We ran PBEsol on orthorhombic ordered Cs$_{0.5}$Rb$_{0.5}$AuO$_2$ (Amm2) (at 1 GPa) and found that its lowest optical-branch frequency at the BZ center (negative for an imaginary mode) is 57.80 1/cm.
When SrAlO3 (Pm-3m) (+1.5% shear strain between [110] and [001]) is calculated with WC, the lowest optical-branch frequency at the BZ center (negative for an imaginary mode) is 202.7 1/cm.
When rhombohedral BaYbB$_2$O$_6$ (R$\bar{3}$) is calculated with SevenNet-0 (machine-learned potential), the lowest optical-branch frequency at the BZ center (negative for an imaginary mode) is 58.41 1/cm.
When SrNiSO6 (P312) is calculated with LDA, the lowest optical-branch frequency at the BZ center (negative for an imaginary mode) is 135.8 1/cm.
When orthorhombic Au$_3$Cu$_5$ (Cmmm) (at 3 GPa) is calculated with r²SCAN, the lowest optical-branch frequency at the BZ center (negative for an imaginary mode) is 63.05 1/cm.
We ran PBEsol on MoPt2-type WPt$_2$ (+2% biaxial strain in the (001) plane) and found that its lowest optical-branch frequency at the BZ center (negative for an imaginary mode) is 101.4 1/cm.
We ran MACE-MPA-0 (machine-learned potential) on rhombohedral Na$_3$Ag$_3$Sb$_2$ (R$\bar{3}$m) (+1% uniaxial strain along [0001]) and found that its lowest optical-branch frequency at the BZ center (negative for an imaginary mode) is 44.46 1/cm.
We ran HSE06 on monoclinic aluminium phosphate (AlPO$_4$) (P2$_1$) (-2.4% biaxial strain in the (001) plane) and found that its lowest optical-branch frequency at the BZ center (negative for an imaginary mode) is 47.89 1/cm.